Calculated properties

ZnGa2GeP4 (I-42m, No. 121) was studied in DD-r2SCANH with spin-orbit coupling, where its theoretical band gap equals 2.1 eV.

Within HSE06 hybrid DFT, Sr3Sc2Ir2O12 (P42/n, No. 86) is found to have a theoretical band gap of 1.2 eV.

Within HSE06 hybrid DFT, Li5Zn2Ni3In5O15 (C2) is found to have a theoretical band gap of 3.3 eV.

Sc7B10S2 (P-31m, No. 162) was studied in r2SCAN meta-GGA, where its theoretical band gap equals 0.0 eV.

Within r2SCAN meta-GGA, Mg4NiGe (P4/nbm, No. 125) is found to have a theoretical band gap of 0.0 eV.

Li2MgSe2 (R3m, No. 160) was studied in DD-RSH-CAM with spin-orbit coupling, where its theoretical band gap equals 4.7 eV.

SiC3 (F-43m, No. 216) was studied in QSGW, where its theoretical band gap equals 2.8 eV.

Within HSE06 hybrid DFT, Sc2O2Se (P-3m1, No. 164) is found to have a theoretical band gap of 2.1 eV.

RhPdBe2 (Fm-3m, No. 225) was studied in DFT (PBEsol), where its theoretical band gap equals 0.0 eV.

Within HSE06 hybrid DFT, LiAlGe2Si5As2 (P3m1, No. 156) is found to have a theoretical band gap of 0.0 eV.

In5Ga2N7 (P31, No. 144) was studied in HSE06 hybrid DFT, where its theoretical band gap equals 1.0 eV.

Within HSE06 hybrid DFT, CaNiCo2O6 (Cmcm, No. 63) is found to have a theoretical band gap of 2.9 eV.